Calculated properties

Crystal  Symmetry  Functional  Remark  Result
Al<sub>2</sub>HfZn<sub>3</sub>  P4/mmm  HSE06  doubtful: it includes the strain energy of another functional's geometry  formation energy -0.03 eV atom⁻¹
CuAuAgIn<sub>2</sub>  P3m1  r2SCAN  -  volume per atom 19.5 Å^3/atom